DFT results

With HSE, we obtain for Mg₂FeGa₃ (010) in No. 63 (d_slab = 8.5 Å) (remark: doubtful: the result may have an error that comes from the set-up or the analysis) a largest atomic spin magnetic moment of 2.983 μB.